First-principles data

- reaction CuO(cod)* → Cu(cod)* + O* on Cu(111), cod: 1,5-cyclooctadiene: harmonic transition-state theory on optB88-vdW//rev-vdW-DF2 (remark: the same calculation in rev-vdW-DF2 missed its lab check on barriers; the saddle has no imaginary mode on a rigid slab) log10 k_fwd (s⁻¹) at 200 °C 11.3, log10 k_fwd (s⁻¹) at 300 °C 11.6, log10 k_fwd (s⁻¹) at 400 °C 11.7, log10 of the reverse rate constant in s⁻¹ at 300 °C, per site at unit coverages 13.0
- TiN(111)/Hf0.5Zr0.5O2 (orthorhombic)/TiN(111) + 5.6 O/nm², interstitial H (2.6 Å into the electrode from the electrode's outer plane that the polarization points towards; nearest its centre are H at 0.0 Å, Ti at 1.7 Å and Ti at 1.7 Å) in a stack: PBEsol on r²SCAN geometries (remark: atoms' shifts narrowly missed their lab check; one small model of the interface; the oxide has a head-to-head domain wall) initial-state contribution to the defect-induced Ti 2p binding-energy shift ΔEB of an individual atom 1.7 Å from the defect center (algebraically lower of 2 distinct shifts at that distance) -0.08 eV, defect-induced Ti 2p BE shift without final-state effects (one atom 1.7 Å from the defect center, higher signed value of the 2 site types there) 0.00 eV, defect-induced initial-state Ti 2p CLS of a single atom at 1.8 Å from the centre of the defect -0.03 eV, defect-induced initial-state N 1s CLS of a single atom at 1.9 Å from the centre of the defect -0.22 eV, defect-induced initial-state N 1s CLS of a single atom at 2.0 Å from the centre of the defect -0.01 eV, average initial-state N 1s BE shift due to the defect for 2 atoms 2.1 Å from its center -0.02 eV
- a-In2O3, O atom (bonded to 3 In at 2.03 to 2.07 Å) (the higher in coupling of 2 such), defect-free quenched configuration #2: r2SCAN (remark: such values missed their lab check; a learned potential made the glass) ¹⁷O quadrupolar coupling constant C_Q 6.15 MHz, asymmetry ηQ of the quadrupole coupling tensor 0.15
- gas-phase dissociation AsH2(NMe2)⁺ → AsH2⁺ + NMe2: ωB97M-V//ωB97X-D3(BJ) (remark: not checked against measurements) dissociation energy at 0 K 3.80 eV
- pentatitanium trisilicide (P63/mcm), O in an interstitial position: PBEsol + defect scattering theory (remark: not checked against measurements; only the initial slope, as a whole at.% may add far less; may not be converged with the cell's size) direction-averaged residual resistivity per atomic percent in the dilute limit 12.6 μΩ cm per at.%
- amorphous HfO2 (6.7 F nm⁻²), reaction Hf(OCH3)4* → Hf vacancy + Hf(OCH3)4(g) at a top Hf atom (originally bonded to 5 F and 1 O), surface area of 1.19 nm² per cell: r²SCAN+rVV10 (remark: not checked against measurements; one patch of a glass that a learned potential made; the surface is metastable, as it has a lower form) ΔE_des of the etch product 5.44 eV
- P on the Al sublattice at the Σ5 (310)[001] symmetric tilt GB of Cu3Au-type Al3Sc, on the most open Al site of the GB, 1 solute/1.06 nm²: r2SCAN (remark: not checked against measurements) ΔE_seg from a substitutional site in bulk Al3Sc (negative = attractive) -0.71 eV
- clean InP(110), reaction Ga(C2H5)3(g) → Ga(C2H5)2* + C2H5* (dissociative adsorption; Ga(C2H5)2 goes to the P atom and C2H5 to the In atom) at two top atoms that surface each other across a trough (bare In and bare P), 1.47 nm² cell: RPBE//r²SCAN+rVV10 (remark: not checked against measurements) adsorption energy before reaction, E(adsorbed) − E(separated) 0.01 eV, energy of reaction, from isolated reactants to product 0.09 eV
- the reaction Al(acac)I* → Al(acac)* + I* on Al-terminated θ-CuAl2(001), acac: acetylacetonate: harmonic transition-state theory on r²SCAN+rVV10//rev-vdW-DF2 (remark: the same calculation in rev-vdW-DF2 missed its lab check on barriers; the surface itself rearranges) log10 k_fwd (s⁻¹) at 200 °C 6.0, log10 k_fwd (s⁻¹) at 300 °C 7.2, log10 k_fwd (s⁻¹) at 400 °C 8.1, log10 of the reverse rate constant in s⁻¹ at 300 °C, per site at unit coverages 12.2
- oxygen vacancy with 2 neighboring O replaced by 2 N near the interface between amorphous SiO2 and amorphous InGaZnO4 (model 2), d_int = 0.5 Å (in a-InGaZnO4, from interface #2): HSE06 (remark: one site in one model; the defect moves or rebonds away from this site; a lower structure may be missing; includes a wider rearrangement of the stack; an unsure charge correction; not checked against measurements) defect passivation energy versus isolated N2 and O2 molecules, negative if exothermic, EF at mid-gap of amorphous InGaZnO4 6.11 eV
- N_O in amorphous In-Ga-Zn-O (In:Ga:Zn = 1:4:1), at the oxygen site bound to gallium at 1.82 and 1.83 Å and to zinc at 2.02 Å before defect formation: r2SCAN (remark: a learned potential made the glass; not checked against measurements, and a related check on crystals missed; one site in one model; in a larger cell the conduction band may take its electrons) reaction energy for filling the oxygen vacancy with ½N2 (charge state 0 → -1, Fermi level at the CBM, negative if favorable) 0.09 eV, reaction energy for filling the oxygen vacancy with ½N2 (charge state +2 → -1, Fermi level at the CBM, negative if favorable) -1.16 eV
- amorphous InGaZnO4 (cooled at 270 K/ps), O atom (bonded to 2 In and 1 Ga at 1.83 to 2.17 Å), defect-free, quenched sample 8: r²SCAN with semicore states (remark: such values missed their lab check; a learned potential made the glass) ¹⁷O quadrupolar coupling constant C_Q 5.11 MHz
- formation of the Br⁺ fragment ion from gaseous PBr3⁺ by neutral loss of PBr2: ωB97M-V//ωB97X-D3(BJ) (remark: not checked against measurements) dissociation energy at 0 K 4.87 eV
- single Zr-for-Cl substitution in a free-standing monolayer of beta-ZrNCl: dielectric-dependent range-separated hybrid r²SCAN (remark: a further charge may be stable) most stable charge state for EF at midgap 2 e, q_max (stable charge states) 2 e, lower end of the range of stable charges 0.00 e
- SrBi3 (Pm-3m), structure optimized with r2SCAN: r²SCAN + SOC (remark: without dispersion, so weakly bound layers or chains may lie too far apart) ⟨vF⟩ 8.76 ×10⁵ m/s
- the gas-phase dissociation GeCl3(NC4H8)⁺ → GeCl3⁺ + NC4H8, ligand: pyrrolidino: ωB97M-V//ωB97X-D3(BJ) (remark: not checked against measurements) dissociation energy at 0 K 3.35 eV
- Ru(cyclo[C(CH(CH3)2)CHCHC(CH2)CHCH]) adsorbed on Ru(0001): RPBE//rev-vdW-DF2 (remark: the same calculation in rev-vdW-DF2 missed its lab check) formation energy relative to Ru(s), CH4(g) and H2(g) 11.45 eV
- carborundum (P63mc), one Ge atom replacing one C atom at the (4,2)-type single Shockley SF on (0001), 6H polytype, Zhdanov stacking sequence running towards the silicon face, in the 0 charge state: HSE06 on r²SCAN geometries (remark: not checked against measurements) segregation energy at the site closest to the fault plane (negative = bound) 0.005 eV, segregation energy at the lowest-energy site near the fault (negative = bound) 0.004 eV
- perovskite SrTiO3 supercell of 4 formula units with 1 Ti replaced by Mg and another 1 by W, most stable of the configurations tested, unstressed P-1 structure: DD-PBE0 on r²SCAN+rVV10 geometries (remark: not checked against measurements; its symmetry isn't settled) calculated energy gap 3.9 eV
- gaseous AlMe(nPr), name: methyl(propyl)aluminium: ωB97M-V//ωB97X-D3(BJ) adiabatic IP 5.72 eV
- the reaction COH* → OH* + C* on Si-terminated PtSi(011) (axes b < a < c): RPBE//rev-vdW-DF2 (remark: the surface itself rearranges) activation barrier relative to the adsorbed reactant 1.55 eV
- amorphous In-Ga-Zn oxide (In:Ga:Zn = 1:1:4), O atom (bonded to 2 In and 1 Zn; 2.78 Å from the defect) at an O vacancy holding one H (charge +1; as H on metal; the missing O was bonded to 1 In, 1 Ga and 2 Zn; nearest metals Ga at 1.9 Å, Zn at 2.0 Å, In at 2.5 Å, Zn at 2.6 Å and Zn at 3.3 Å): r2SCAN (remark: such values missed their lab check; a learned potential made the glass) ¹⁷O quadrupolar coupling constant C_Q 5.20 MHz, asymmetry ηQ of the quadrupole coupling tensor 0.57
- surface dissociation step AlH2I* + * → AlHI* + H* on Al/Ir-terminated IrAl(110): rev-vdW-DF2 (remark: this method missed its lab check) ETS relative to the gas-phase reactant -3.59 eV
- reaction Co(PF3)* → Co* + PF3* on Co/Si-terminated CoSi(100) precovered with 15.4 Si per nm², in-plane cell area 1.17 nm²: harmonic transition-state theory on RPBE//rev-vdW-DF2 (remark: the surface itself rearranges; the layer rearranges into a higher form than its reference, and a lower one may exist; the barrier may be too high, as the path starts above the reactants' lowest state) log10 k_fwd (s⁻¹) at 200 °C -1.0, log10 k_fwd (s⁻¹) at 300 °C 1.5, log10 k_fwd (s⁻¹) at 400 °C 3.3, log10 of the reverse rate constant in s⁻¹ at 300 °C, per site at unit coverages 9.9
- Mo(110) with adsorbed CCHC(O)CHCC: rev-vdW-DF2 (remark: this method missed its lab check) formation energy E_f with respect to gaseous CH4, H2O and H2 4.86 eV
- adsorbed SiH3Br on the Si-terminated (111) surface of C54-phase TiSi2 at a preadsorbed Si coverage of 17.6 atoms nm⁻², in-plane cell area 1.36 nm²: optB88-vdW//rev-vdW-DF2 (remark: the same calculation in rev-vdW-DF2 missed its lab check on clean surfaces; the surface itself rearranges; the layer rearranges into a lower form than its reference; the layer has a lower arrangement that the search missed; the search may have missed a lower arrangement of the layer) adsorption energy, with more negative values meaning stronger binding -0.52 eV
- reaction Ta((CH3)3CN)(N(CH3)2)2* → Ta((CH3)3CN)(N(CH3)2)* + N(CH3)2* on Si-terminated TaSi2(10-12): optB88-vdW//rev-vdW-DF2 (remark: the same calculation in rev-vdW-DF2 missed its lab check; the barrier may be too low, as DFT didn't follow the whole path) activation barrier relative to the adsorbed reactant 0.04 eV
- gaseous AgMe, name: methylsilver: ωB97M-V without VV10//ωB97X-D3(BJ) (remark: not checked against measurements) rotationally averaged electronic polarisability in the static limit 7.47 Å³
- In-Ga-O in the amorphous phase (In:Ga at. ratio 1:1), In atom (with a share of the trapped electrons; neighbours O at 2.11, 2.15 and 2.20 Å; nearest metal Ga at 2.62 Å; 1.71 Å from the defect) at an O vacancy (charge 0; the missing O was bonded to 2 In and 1 Ga; nearest metals Ga at 1.5 Å, In at 1.7 Å, In at 2.7 Å, Ga at 3.1 Å and Ga at 3.2 Å): r²SCAN ΔSCF (remark: not checked against measurements; a learned potential made the glass) In 3d core-level binding energy shift relative to the In average in the defect-free film -0.01 eV
- amorphous InGaZnO_x (In/Ga/Zn molar ratio 1/3/2), O atom (bonded to 1 In and 2 Ga; to 2 In and 2 Ga without the defect; 2.59 Å from the defect) at an O vacancy holding one H (charge -1; as H on metal; the missing O was bonded to 2 In, 1 Ga and 1 Zn; nearest metals In at 2.0 Å, In at 2.2 Å, Ga at 2.2 Å, Zn at 2.3 Å and Ga at 3.5 Å): LAK on r²SCAN geometries (remark: such values missed their lab check; a learned potential made the glass; metals trap two of the electrons, and in HSE06 such forms are almost never as stable as charge +1) ¹⁷O quadrupolar coupling constant C_Q 5.36 MHz
- wurtzite GaN with Gd on 25% of the cation sites, stress-free, one quasi-random Ga36Gd12N48 cell: r²SCAN+rVV10 Ga effective coordination number 4.0, mean bond length around Ga 1.967 Å, Gd effective coordination number 4.0, mean bond length around Gd 2.257 Å, N effective coordination number 3.6, mean bond length around N 1.999 Å
- MeOH adsorbed on α-cristobalite SiO2(101) with 4.9 F per nm², coverage 0.61 per nm², intact: r²SCAN+rVV10 (remark: not checked against measurements) Ead (negative values indicate attraction to the surface) -0.44 eV